Calculated properties

[DFT-r2SCAN] VW(001) surface (#129), slab thickness = 12.2 Å: N(E) within ~0.2 eV of EF = 1.265 states/eV per atom
[SOGGA] V₃Mo(010) surface (#71), slab thickness = 12.8 Å: N(E) within ~0.2 eV of EF = 1.432 states/eV per atom
[DFT-HSE06] alpha-Sr2VO4 (I4/mmm), (100) surface, 7.6 Å film: N(E) within ~0.2 eV of EF = 0.054 states/eV per atom, degree of spin polarisation around EF = 100 %, maximum local spin moment = 1.120 μB
[DFT-r2SCAN] Zr₃GaO(100) surface (#63), slab thickness = 6.9 Å: N(E) within ~0.2 eV of EF = 0.717 states/eV per atom
[HSEsol+SOC] HfZrMoIr(110) surface (#216), slab thickness = 9.2 Å: N(E) within ~0.2 eV of EF = 0.707 states/eV per atom
[DFT-HSE06] MoRuGe(11-20) surface (#187), slab thickness = 8.4 Å: N(E) within ~0.2 eV of EF = 0.648 states/eV per atom
[PBEsol+SOC] La₃GeN, (100) surface slab, film thickness ~10 Å, plane indexed on the ordered lattice: N(E) within ~0.2 eV of EF = 0.799 states/eV per atom
[DFT-PBEsol] Fe10Si (C2/m), (100) surface, 9.9 Å film: N(E) within ~0.2 eV of EF = 0.984 states/eV per atom, degree of spin polarisation around EF = -14.05 %, maximum local spin moment = 2.859 μB